DFT results

At the DFT (PBEsol) level, vanadium silicide (VSi₂) (#180) (C40 structure, in shear on (11-21) along [-12-1-3], other stresses relaxed) shows a true shear stress at a shear strain of 1.4% of 2.15 GPa, a true shear stress at a shear strain of 3.5% of 5.33 GPa, a true shear stress at a shear strain of 7% of 10.4 GPa, a true shear stress at a shear strain of 10.5% of 14.9 GPa, a true shear stress at a shear strain of 14% of 18.6 GPa and a true shear stress at a shear strain of 17.5% of 21.3 GPa.
At the r²SCAN+rVV10 level, diamond(100)-(2×1), with one H on each dimer atom, after adsorbing 2.0 HCl per nm² (1.01 nm² cell) (remark: a rebuilt layer, which a real surface needn't reach) shows a number of back bonds broken in the simulation cell of 1.
At the r²SCAN molecular dynamics level, the recoil ejection of HfF from the surface of rearranged form of amorphous HfO2 with F, then modified (O replaced by 2 F: 3.3 per nm²) (kick along the outward normal to the group HfF as a whole, which has 1 Hf-O and 5 Hf-F bonds to the surface and whose Hf lies 2.21 Å below the highest atom, 1.19 nm² cell at 0 K, one trajectory after a recoil of 15.31 eV, the departing fragment being the kicked atoms with any ligands that hung on them, less any that have broken away) (remark: may be off, as the trajectory didn't conserve energy well; a learned potential made the glass) shows a rise of the leaving fragment at t = 140.55 fs of 3.51 Å, a rise of the leaving fragment at t = 164.54 fs of 4.02 Å, a rise of the leaving fragment at t = 188.53 fs of 4.56 Å, a rise of the leaving fragment at t = 209.53 fs of 5.01 Å and a rise of the leaving fragment at t = 236.53 fs of 5.55 Å.
At the PBEsol on r²SCAN geometries level, Be on Si's site in NiSi2 (Fm-3m) (rich limits set by the pure elements or spontaneous vacancies, ignoring other compounds) (remark: not checked against measurements) shows a defect formation energy of dissolved Be, Ni-rich chemical potentials, bulk Be reference of -1.10 eV and a defect formation energy of dissolved Be, Si-rich chemical potentials, bulk Be reference of -0.42 eV.
According to DFT (r2SCAN), a defect pair of interstitial N and interstitial N in aluminum nitride (AlN) (charge -1, C1 symmetry, local vibrational mode: the 3rd highest of 3 found about its light atoms) (remark: the defect has a further local mode, which wasn't calculated) has a KE(N)/KE(mode) for one of the defect's two N atoms of 0.30, a modal KE fraction (N neighbor, 1.44 Å from defect N) of 0.28, a kinetic energy fraction of the mode localized on a N atom near the defect of 0.20, a mode kinetic energy fraction on the second of the defect's two N atoms of 0.10, a normalized kinetic energy distribution (KED) weight in the mode for a neighboring Al atom 1.80 Å away from the defect's N of 0.02 and a tilt of the oscillation direction away from the c-axis for one of the two N atoms of the defect complex of 89 degrees.
At the hybrid DFT (HSE06) level, C at the Se position in Zn₄SeS₃ (#215) (an ordered alloy) (remark: a further charge may be stable; a charge may not be stable) shows a q_max (stable charge states) of 4 e.
At the DFT (PBEsol) level, a step-edge kink (close-packed B step with triangular microfacets) on the (111) facet of Al (#225) (unreconstructed, from the vicinal (17 19 9) surface with kinks 12.8 Å apart and terraces 8.2 Å wide, for the Al atom with 6 neighbours within 3.41 Å) shows an outward displacement from the bulk position normal to the vicinal surface of -0.09 Å and an average change from bulk in the lengths of bonds to neighboring atoms of -2.5 %.
At the ωB97M(2) with measured sublimation enthalpies and rev-vdW-DF2's formation energy of the solid level, MoO₂Cl₂(g) + 5 Si₂Cl₆(g) + 2 H₂(g) → MoSi₂(s) + 8 SiCl₄(g) + 2 H₂O(g) (remark: the same calculation in ωB97M-V missed its lab check) shows a ΔH(298 K) of reaction of -4.24 eV.
At the r²SCAN on r²SCAN+rVV10 geometries level, a surface O atom (bonded to 2 Al, and to Al of the adsorbate; level with the adsorbate-free surface's top heavy atom; one of 2 alike) beside the adsorbed product of the step (O)2AlMe* + H2O → (O)2Al(OH)* + CH4 (earlier: AlMe3 monomer binds at O-H and loses Me as CH4, then the grafted group loses Me as CH4 to another O-H) on hydroxylated (0001) surface of α-Al₂O₃ with a bridging OH density of 15.3 nm⁻² (coverage 0.73 per nm²) (remark: the product may have lower forms) shows an O Bader charge (ground state) of -1.65 e, a Bader charge on core-ionised O, counting the hole's positive charge of -0.93 e and a range of initial-state O 1s core-level shifts among like atoms (max − min) of 0.09 eV.
According to LC-ωPBE-D3(BJ)/SMD//B3LYP-D4, the aqueous reaction HF + Si(OH)(GeH3)2(SiH3) → SiF(OH)(GeH3)(SiH3) + GeH4 (undissociated molecules at 1 mol/L in pure water, no explicit solvent) (remark: checked against only a few measurements; the continuum hydrates HF too weakly) has a free-energy change ΔG from reactants to products at 25 °C of -107.9 kJ mol⁻¹.
According to hybrid DFT (HSE06), interstitial vanadium (V, which isn't a vacancy) in zinc-blende SiGe (F-43m) (an ordered alloy, charge 0, spin 1/2, about C3v symmetry, nucleus: Ge with 4 Si at 2.40 to 2.48 Å and 1 V at 2.78 Å, 2.78 Å from the atom with the most spin, mean of 3 alike) (remark: the ground state is unsure) has a spin density integrated over the atom's Voronoi cell of 0.025 electrons, a site-projected net spin of s character (PAW sphere) of 0.001 electrons, a site-projected net spin of p character (PAW sphere) of 0.020 electrons and a d-orbital spin population in the atom's PAW sphere of -0.003 electrons.
At the rev-vdW-DF2 level, an ordered monolayer of the thiol C8H18S (R-SH → RS* + ½ H2, R = octyl) on bare ZrN(100) (3.18 molecules per nm², 1 per cell) (remark: this kind of calculation missed its lab check) shows a z_max(molecules) − z_max(uncoated surface), excluding H atoms of 8.0 Å.
According to r²SCAN ΔSCF on r²SCAN+rVV10 geometries, a C atom (in C4H13N2OTi; bonded to 3 H and N; C-N 1.47 Å; one of 2 alike) of the adsorbed product of the step O-Ti(NMe2)3* + H2O → O-Ti(NMe2)2(OH)* + HNMe2 (earlier: Ti(NMe2)4 binds at O-H and loses NMe2 as HNMe2) on non-crystalline Ta₂O₅ carrying 4.7 OH per nm² of surface (coverage 0.79 per nm²) (remark: not checked against measurements; one small patch, and a learned potential made the glass; the surface is metastable, as it has a lower form; the product may have lower forms) has a carbon 1s core-level binding-energy shift relative to C bonded to 3 H and N in gaseous Ti[N(CH3)2]4, mean of 8 atoms of this kind of -1.25 eV, an initial-state part of the C 1s shift (relative to C bonded to 3 H and N in gaseous Ti(NMe2)4, a mean over 8 such atoms) of -0.05 eV and a final-state (screening) part of the C 1s shift (relative to C bonded to 3 H and N in gaseous Ti(NMe2)4, a mean over 8 such atoms) of -1.20 eV.
At the r²SCAN+rVV10 level, an F atom (bonded to Ta; 4.4 Å above the adsorbate-free surface's top heavy atom) of intact adsorbed TaF5 on bare Ir(111) (coverage 0.98 per nm²) shows an interatomic distance between bonded F and Ta atoms of 1.86 Å.
At the DFT (r2SCAN) level, vacancy-mediated Pt diffusion in molybdenum carbide (MoC) (#187) (on Mo's site, paired with a vacancy of Mo) (remark: not checked against measurements; activation energies built on it missed their lab check) shows a barrier to migration parallel to the (001) plane of 3.33 eV, an upper bound on the migration barrier for three-dimensional diffusion of 3.62 eV and a highest transition-state energy among the impurity hops, referenced to the ground-state impurity–vacancy complex of 3.27 eV.
At the HSE06 on r²SCAN geometries level, an H atom (neighbours Zn at 1.66 Å (which has 3 O), In at 2.06 Å (5 O); nearest O at 2.65 and 2.75 Å) at an O vacancy holding one H (charge -1; as H on metal; the missing O was bonded to 2 In and 2 Zn; nearest metals Zn at 1.9 Å, In at 2.1 Å, Zn at 2.4 Å, In at 2.5 Å and Zn at 2.9 Å) in amorphous ternary oxide containing indium and zinc in a mole ratio of 1 to 2 (remark: such values missed their lab check, which had only other elements; a learned potential made the glass; it may ionize in a larger cell; metals trap two of the electrons, and in HSE06 such forms are almost never as stable as charge +1; includes a lasting rearrangement of the glass) shows a ²H C_Q of 0.048 MHz and an electric-field-gradient (EFG) asymmetry η of 0.41.